Calculated properties

1. Ag2In2SeTe3 (space group C2): r²SCAN total magnetic moment per atom 0.00 μ_B/atom